Calculated properties

r²SCAN predicts that orthorhombic Zn5S3SeTe in Imm2, No. 44 (-1% biaxial strain in the (001) plane) has an effective mass of electrons of 0.16 m_0.
rVV10 gives rhombohedral AlB2N3 in R32, No. 155 an effective mass of electrons of 0.82 m_0.
LDA predicts that rhombohedral lead mercury selenide PbHgSe2 in R3m, No. 160 has an effective mass of electrons of 0.18 m_0.
LDA gives tetragonal lead zirconium titanium oxide Pb3ZrTi2O9 in P4mm, No. 99 an effective mass of electrons of 0.91 m_0.
LDA gives trigonal sodium silver chloride NaAgCl2 in P-3m1, No. 164 an effective mass of electrons of 0.37 m_0.
LDA predicts that tetragonal ordered Ge0.5Si2.5N4 in I-4, No. 82 (+1.6% biaxial strain in the (001) plane) has an effective mass of electrons of 0.63 m_0.
LDA predicts that rhombohedral magnesium bismuth titanium oxide MgBi2TiO6 in R3, No. 146 (+0.8% biaxial strain in the (0001) plane) has an effective mass of electrons of 0.89 m_0.
r²SCAN predicts that tetragonal rubidium silver oxide RbAgO in I4/mmm, No. 139 (-0.5% biaxial strain in the (100) plane) has an effective mass of electrons of 0.56 m_0.
r2SCAN+rVV10 gives monoclinic lanthanum tantalate in P2/c, No. 13 (-0.5% uniaxial strain along [001]) an effective mass of electrons of 1.56 m_0.
MS2 predicts that a free-standing 2D crystal of In6Se5S (-1% biaxial strain in its plane) has an effective mass of electrons of 0.21 m_0.
PBEsol gives monoclinic Bi2AsPO8 in C2, No. 5 an effective mass of electrons of 0.88 m_0.
LDA predicts that K2NiF4-type dicalcium silicate (-1% biaxial strain in the (110) plane) has an effective mass of electrons of 0.60 m_0.